DFT results

| compound | space group | functional | E_mix (ref. TlSeO2F and TlSO2F, both P21/m) [meV/atom] |
|---|---|---|---|
| monoclinic Tl2SeSO4F2 | Pm | DFT-HSE06 | 0.029 |